diamond (carbon), Cr(C), spin-1/2 center with net charge -1 and nearly D2d geometry; DD-PBE0 on HSE06 geometries; total net spin on carbon atoms 0.06 electrons; total net spin on chromium atoms 0.94 electrons
β-carborundum, substitutional vanadium impurity at the silicon site, 3C, q=-1, S=1, ≈Td; HSE; total net spin on carbon atoms 0.01 electrons; total net spin on silicon atoms 0.13 electrons; total net spin on vanadium atoms 1.87 electrons
β-gallia, (Sn(Ga) + C(O)) complex, spin-1/2 complex with net charge 0 and nearly Cs symmetry, on the gallium and oxygen sites with 6 O and 3 Ga neighbors at mean distances of 2.00 and 1.87 Å respectively; HSE (remark: this charge is never the stable one); total net spin on carbon atoms 0.82 electrons; total net spin on gallium atoms 0.02 electrons; total net spin on oxygen atoms 0.15 electrons; total net spin on tin atoms 0.01 electrons
monoclinic hafnium dioxide, (La(Hf) + C(O)) complex, -2 charge state, spin-1/2, at the O site with 4 Hf neighbors at an average distance of 2.20 Å, near-C1 symmetry; DD-PBE0 on HSE06 geometries; total net spin on carbon atoms 0.71 electrons; total net spin on hafnium atoms 0.06 electrons; total net spin on lanthanum atoms 0.09 electrons; total net spin on oxygen atoms 0.15 electrons